First-principles data

r²SCAN+rVV10 run on C₁₁H₁₁BF₂O₃S (P1̄) finished: dE_g/dP = -28.2 meV/GPa, theoretical bandgap volume deformation potential αV = 0.32 eV, theoretical dE_g^dir/d ln V = 0.54 eV, bulk modulus = 11.3 GPa
r²SCAN run on BaSr2Ca2F10 (I4/mmm) finished: dE_g/dP = 30.8 meV/GPa, theoretical bandgap volume deformation potential αV = -2.33 eV, bulk modulus = 75.7 GPa